Q: What does PBEsol give for CoPdSi₂ (cobalt palladium silicide) (P2₁)?
A: The avg. NN distance at the Pd site (13 neighbors) is 2.651 angstrom.